DFT results

Formula, Space group, measured, Functional, Remark, Result
ordered AlTa₀.₅Nb₀.₅O₄, Cm, -, PET-OMat-S (machine-learned potential), -, G_H 77.80 GPa; Hill-averaged Young's modulus 203.6 GPa; Hill-averaged Poisson ratio 0.308; longitudinal wave speed c_L in a polycrystal 7.355 km/s; isotropic aggregate V_S 3.872 km/s; Debye temperature (elastic) 560.6 K
HfAl₂BaO₆, P4/mmm, -, MACE-MPA-0 (machine-learned potential), -, G_H 89.82 GPa; Hill-averaged Young's modulus 231.0 GPa; C11 274.1 GPa; C12 174.1 GPa; C13 106.7 GPa; C33 298.3 GPa
Ni₇Ti₄Ge₆, Im3̄m, -, PET-OMat-S (machine-learned potential), -, G_H 58.10 GPa; Hill-averaged Young's modulus 154.8 GPa; C11 231.4 GPa; C12 114.5 GPa; C44 57.87 GPa; Hill-averaged Poisson ratio 0.332
ordered Ge₀.₅Si₂Sn₀.₅C₂, Imm2, -, MACE-MPA-0 (machine-learned potential), -, G_H 81.47 GPa; Hill-averaged Young's modulus 206.8 GPa
SnPb₄Te₅, I4/mmm, -, GFN1-xTB (tight binding), -, G_H 50.26 GPa; Hill-averaged Young's modulus 128.6 GPa; C11 169.6 GPa; C12 140.2 GPa; C13 -17.34 GPa; C33 324.3 GPa
ordered AgCl₀.₆I₀.₄, Immm, -, GFN1-xTB (tight binding), -, G_H 11.12 GPa; Hill-averaged Young's modulus 31.33 GPa; Hill-averaged Poisson ratio 0.409; longitudinal wave speed c_L in a polycrystal 3.444 km/s; isotropic aggregate V_S 1.354 km/s
ordered Cd₀.₅Zn₀.₅Mn₂O₄, F222, -, MACE-MPA-0 (machine-learned potential), doubtful, G_H 45.29 GPa; Hill-averaged Young's modulus 121.3 GPa; Hill-averaged Poisson ratio 0.339; longitudinal wave speed c_L in a polycrystal 6.007 km/s; isotropic aggregate V_S 2.966 km/s; Debye temperature (elastic) 431.7 K
Ga12P6BiSb4As, Cm, -, MACE-MPA-0 (machine-learned potential), -, G_H 27.11 GPa; Hill-averaged Young's modulus 69.90 GPa; Hill-averaged Poisson ratio 0.289; longitudinal wave speed c_L in a polycrystal 4.288 km/s; isotropic aggregate V_S 2.335 km/s; Debye temperature (elastic) 265.4 K
ordered ZnS₀.₆₂₅Se₀.₃₇₅, P3m1, -, PET-OMat-S (machine-learned potential), -, G_H 30.90 GPa; Hill-averaged Young's modulus 79.68 GPa; C11 106.8 GPa; C12 46.17 GPa; C13 34.95 GPa; C33 122.0 GPa
zinc(II) selenide, -, "shear modulus 29.1 GPa, Young's modulus 67.2 GPa (polycrystal, 298 K, chemical vapour deposited), C11 82.6 GPa (cubic), C12 48.8 GPa (cubic, 293 K), C44 44.1 GPa (298 K)", Stillinger-Weber (force field), -, G_H 26.92 GPa; Hill-averaged Young's modulus 70.62 GPa; C11 92.64 GPa; C12 47.44 GPa; C44 30.26 GPa
AgMo3, P4/mmm, -, EAM (force field), doubtful: it relaxed to a cell whose proportions differ from the given one's by over 8%, G_H 94.08 GPa; Hill-averaged Young's modulus 245.5 GPa; C11 349.5 GPa; C12 151.6 GPa; C13 155.3 GPa; C33 274.6 GPa
ordered AlP₀.₂Sb₀.₈, R3m, -, PET-OMat-S (machine-learned potential), -, G_H 29.35 GPa; Hill-averaged Young's modulus 74.31 GPa; C11 95.62 GPa; C12 33.80 GPa; C13 27.27 GPa; C33 107.9 GPa
ordered Mg₀.₅Zn₀.₅O, P3m1, -, MACE-MPA-0+D3(BJ) (machine-learned potential), -, G_H 42.51 GPa; Hill-averaged Young's modulus 115.4 GPa; relative energy E_rel (reference: Pmn21 structure) 0.37 meV atom⁻¹
Bi₃Sb₅, R3m, -, PET-OMat-S+D3(BJ) (machine-learned potential), -, G_H 19.45 GPa; Hill-averaged Young's modulus 49.92 GPa; C11 72.67 GPa; C12 24.91 GPa; C13 26.35 GPa; C33 50.21 GPa
ordered Ta₀.₂Nb₀.₈C, R3̄m, -, PET-OMAD-S (machine-learned potential), -, G_H 138.6 GPa; Hill-averaged Young's modulus 356.0 GPa; C11 452.9 GPa; C12 169.2 GPa; C13 205.2 GPa; C33 411.6 GPa
IrCu, P-6m2, -, PET-OMat-S (machine-learned potential), -, G_H 79.88 GPa; Hill-averaged Young's modulus 214.0 GPa; C11 400.5 GPa; C12 192.6 GPa; C13 124.1 GPa; C33 337.3 GPa
In2TeSe, R3m, -, MACE-MPA-0+D3(BJ) (machine-learned potential), -, G_H 11.76 GPa; Hill-averaged Young's modulus 30.45 GPa; C11 51.25 GPa; C12 18.42 GPa; C13 12.08 GPa; C33 38.25 GPa
Ga₇Sb₄As₃, R3m, -, PET-OMAD-S (machine-learned potential), -, G_H 30.58 GPa; Hill-averaged Young's modulus 76.90 GPa; C11 97.37 GPa; C12 31.38 GPa; C13 27.10 GPa; C33 109.8 GPa
ordered In₀.₅Al₀.₅P₀.₅Sb₀.₅, R3m, -, PET-OMat-S (machine-learned potential), -, G_H 29.09 GPa; Hill-averaged Young's modulus 73.69 GPa; C11 96.92 GPa; C12 33.04 GPa; C13 26.88 GPa; C33 106.5 GPa
ordered NbAs₀.₂₅P₀.₇₅, C2, -, PET-OMat-S (machine-learned potential), -, G_H 100.2 GPa; Hill-averaged Young's modulus 253.1 GPa
TaLi₇Se₆, R3, -, MACE-MPA-0 (machine-learned potential), -, G_H 14.76 GPa; Hill-averaged Young's modulus 38.71 GPa; C11 51.59 GPa; C12 28.32 GPa; C13 22.23 GPa; C33 58.95 GPa
ZnCdMgSe₃, P3m1, -, PET-OMAD-S+D3(BJ) (machine-learned potential), -, G_H 15.41 GPa; Hill-averaged Young's modulus 42.33 GPa; C11 80.94 GPa; C12 44.30 GPa; C13 40.23 GPa; C33 92.93 GPa
Sn2Si5C2Ge5, R3m, -, PET-MAD-S 1.6 (machine-learned potential), -, G_H 47.72 GPa; Hill-averaged Young's modulus 120.3 GPa; C11 142.3 GPa; C12 52.36 GPa; C13 44.20 GPa; C33 189.8 GPa
ordered Mg₀.₂₅Cd₀.₅Zn₀.₂₅O, P3m1, -, SevenNet-0+D3(BJ) (machine-learned potential), -, G_H 25.38 GPa; Hill-averaged Young's modulus 70.63 GPa; C11 136.8 GPa; C12 86.47 GPa; C13 88.57 GPa; C33 183.0 GPa